## ordered Cs0.4Li0.6Br(010) (C2/m), 8.7 Å thick film
GGA-PBEsol results
surface energy γ: 0.15 J m⁻²

## Ti2MoGe6(001) (C222), 13.4 Å thick film
r²SCAN results
surface energy γ: 1.57 J m⁻²